Simulation summary

Within PBEsol on r2SCAN geometries, P on Cu's site in amorphous Cu50Zr50 (mean over sites) (remark: not checked against measurements; a learned potential made the glass) is found to have a substitutional formation energy referenced to bulk P and bulk Cu of -2.48 eV. Within RPBE ΔSCF on r2SCAN+rVV10 geometries, an S atom (bonded to 4 Mo of the surface) of adsorbed atomic S on bare Mo(110) surface (θ = 0.89 nm⁻²) (remark: not checked against measurements) is found to have a work-function-corrected S 2p3/2 binding energy shift vs. S with 2 bonded H neighbours in H2S vapour (Φ of the adsorbate-free surface added) of -4.05 eV. A Zn atom (bonded to 4 O; 2.79 Å from the defect) at an O vacancy with one H 2.7 Å away (charge -1; as H on metal; the missing O was bonded to 2 In and 2 Zn; the metals nearest to the vacant site are In at 1.7 Å, Zn at 1.9 Å, In at 2.0 Å, Zn at 2.7 Å and Ga at 3.6 Å) in amorphous In-Ga-Zn-O (In:Ga:Zn = 5:1:6) was studied in LAK on r2SCAN geometries (remark: such values missed their lab check; a learned potential made the glass; it may ionize in a larger cell; metals trap two of the electrons, and in HSE06 such forms are almost never as stable as charge +1), where its ⁶⁷Zn quadrupolar coupling constant C_Q equals -25.7 MHz. A surface O atom (bonded to 3 Ru, and to Ru of the adsorbate; 0.1 Å above the adsorbate-free surface's top heavy atom) beside reacted (benzene)(1,3-cyclohexadiene)ruthenium (split into C6H8Ru (on O and Ru) and C6H6 (with no bond to the surface)) on Ru(0001) with a quarter monolayer of atomic oxygen adsorbed at hcp hollows in a (2×2) arrangement (θ = 0.99 nm⁻²) was studied in r2SCAN on r2SCAN+rVV10 geometries (remark: other products may be lower), where its ground-state partial charge on O from Bader analysis equals -0.95 e and its Bader charge of O with the core hole (hole charge included) equals -0.69 e. Within ωB97X-D3(BJ), the gas-phase protolysis Ru(CH3)Cp(CO)2 + CH3CH2OH → Ru(CH3CH2O)Cp(CO)2 + CH4 is found to have a singlet TS entropy relative to isolated reactants (T = 298 K, p = 1 bar) of -166.6 J/(mol K) and a ΔZPVE from the separated reactants to the singlet TS of -11.8 kJ/mol. Within r2SCAN-D4/SMD//B3LYP-D4, Si–O bond breaking by H2O in the presence of assisting H3PO4 in aqueous solution for Si(CH2CH2CF3)(OH)2–OSiH3, a cluster model of a low-k film or silane monolayer (plus 3 explicit H2O, etchant conc. 1 M, proceeding associatively) (remark: this method missed its lab check; the change with temperature is unreliable) is found to have a base-10 logarithm of the per-bond Eyring rate in s⁻¹ at 80 °C and an etchant concentration of 1 mol L⁻¹ of -1.4 and a base-10 logarithm of the per-bond Eyring rate in s⁻¹ at 160 °C and an etchant concentration of 1 mol L⁻¹ of -1.1. A C atom (bonded to 2 H and 2 C) of intact adsorbed Si(nPr)(OMe)3 on hydroxylated (-111) face of monoclinic-phase ZrO2 bearing 4.5 bridging OH groups per square nanometer (θ = 0.75 nm⁻²) was studied in HSE06 ΔSCF on r2SCAN+rVV10 geometries (remark: not checked against measurements; a bond of the surface opens), where its core-level C 1s binding-energy shift (relative to C bonded to 2 H and 2 C in gaseous Si(nPr)(OMe)3) equals -0.36 eV. Within PBEsol on HSE06 geometries, an O vacancy (charge +2; 5.3 Å into the amorphous HfO2 from the interface; nearest its centre are O at 0.4 Å, Hf at 2.1 Å and Hf at 2.1 Å) in a stack of HfO2-on-silicon system with (001) substrate orientation (remark: atoms' shifts narrowly missed their lab check; one small model of the interface; includes a wider rearrangement of the stack; atoms move off their sites; the defect has rebonded away from its first site) is found to have a defect-induced O 1s core-level binding energy shift (initial-state approximation, single atom at 3.5 Å from the defect centre, lower-valued of 2 groups there) of 0.38 eV, an initial-state O 1s BE shift due to the defect for the atom with the higher of 2 distinct values 3.5 Å from its center of 0.61 eV, an initial-state Hf 4f binding energy shift due to the defect, for a single atom 3.6 Å from the defect centre of 0.70 eV and an initial-state O 1s binding energy shift due to the defect, for a single atom 3.6 Å from the defect centre of 0.53 eV.